Calculated properties

The etch step (*Si)SiF3 → *SiF + SiF2(g) (SiF2 leaving; once the site has reacted with 2 F2; Ge in place of one of the site's Si neighbours) on mono-F-terminated Si(100)-(2×1) (one F bonded to each dimer atom) (1.18 nm² cell) was studied in HSE06-D3(BJ)//r2SCAN+rVV10 (remark: r2SCAN+rVV10 missed its lab check on barriers), where its transition-state energy relative to the adsorbed products equals 0.13 eV.